Simulation summary

At the RPA@r2SCAN level, orthorhombic Fe2AlGe (Pmmm) (P4/mmm chemical order, 33% hetero-pairs) (remark: doubtful: it includes the strain energy of another functional's geometry) shows an energy difference ΔE with respect to the P4/mmm arrangement having 67% dissimilar-atom pairs of -16.21 meV per atom.